## CuAuAl2 [Pmm2]
r2SCAN results
width of hyperbolic range: 0.00 eV
mean interband ε2 from 800 to 2500 nm: 52

## tetragonal SrPd₄Sn₄ [I4/m]
r2SCAN results
width of hyperbolic range: 0.00 eV
mean interband ε2 from 800 to 2500 nm: 20

## orthorhombic Nb₄Au [Fmmm]
r2SCAN results
width of hyperbolic range: 0.00 eV
mean interband ε2 from 800 to 2500 nm: 57

## rhombohedral Y₂Ru₃Pt [R-3m]
r2SCAN results
width of hyperbolic range: 0.00 eV
mean interband ε2 from 800 to 2500 nm: 61

## tetragonal Ba₂Ag₃InGa₄ [P-4m2]
r2SCAN results
width of hyperbolic range: 0.00 eV
mean interband ε2 from 800 to 2500 nm: 35

## CuAu4Zn2Sn [R-3m]
r2SCAN results
width of hyperbolic range: 0.00 eV
mean interband ε2 from 800 to 2500 nm: 55

## ScZn2In [Ama2]
r2SCAN results
width of hyperbolic range: 0.00 eV
mean interband ε2 from 800 to 2500 nm: 37

## monoclinic Ca₅Ir₂Zn₅ [C2/m]
r2SCAN results
width of hyperbolic range: 0.00 eV
mean interband ε2 from 800 to 2500 nm: 35

## orthorhombic YMgGa₄ [Immm]
r2SCAN results
width of hyperbolic range: 0.00 eV
mean interband ε2 from 800 to 2500 nm: 39

## LaGa4 [I4/mmm]
r2SCAN results
width of hyperbolic range: 0.00 eV
mean interband ε2 from 800 to 2500 nm: 49

## Y2Ni3IrGa4 [P-4m2]
r2SCAN results
width of hyperbolic range: 0.00 eV
mean interband ε2 from 800 to 2500 nm: 35

## Sr3Mg2Ag7 [R-3m]
r2SCAN results
width of hyperbolic range: 0.00 eV
mean interband ε2 from 800 to 2500 nm: 49

## orthorhombic Ba₄Au₃Ge [Pmm2]
r2SCAN results
width of hyperbolic range: 0.00 eV
mean interband ε2 from 800 to 2500 nm: 23

## hexagonal KCo₂In₉ [P6/mmm]
r2SCAN results
width of hyperbolic range: 0.00 eV
mean interband ε2 from 800 to 2500 nm: 36

## tetragonal Sc₂NiIr [P4/mmm]
r2SCAN results
width of hyperbolic range: 0.00 eV
mean interband ε2 from 800 to 2500 nm: 27

## hexagonal Cu [P6/mmm]
r2SCAN results
width of hyperbolic range: 0.00 eV
mean interband ε2 from 800 to 2500 nm: 19

## monoclinic NiRuGe [Cm]
r2SCAN results
width of hyperbolic range: 0.00 eV
mean interband ε2 from 800 to 2500 nm: 47

## rhombohedral Ba₃Pt₇Cu₂ [R-3m]
r2SCAN results
width of hyperbolic range: 0.00 eV
mean interband ε2 from 800 to 2500 nm: 22

## BaLaAg4 [Pmmm]
r2SCAN results
width of hyperbolic range: 0.00 eV
mean interband ε2 from 800 to 2500 nm: 30

## trigonal Hf₄CNS₂ [P-3m1]
r2SCAN results
width of hyperbolic range: 0.00 eV
mean interband ε2 from 800 to 2500 nm: 24

## hexagonal SrIr₃Zn₂ [P6/mmm]
r2SCAN results
width of hyperbolic range: 0.00 eV
mean interband ε2 from 800 to 2500 nm: 49

## orthorhombic Ca₂InGe [Amm2]
r2SCAN results
width of hyperbolic range: 0.55 eV
mean interband ε2 from 800 to 2500 nm: 7.5

## orthorhombic ScAg₅Zn₆ [Immm]
r2SCAN results
width of hyperbolic range: 0.00 eV
mean interband ε2 from 800 to 2500 nm: 58

## LaRh2Ga3 [Cmcm]
r2SCAN results
width of hyperbolic range: 0.00 eV
mean interband ε2 from 800 to 2500 nm: 36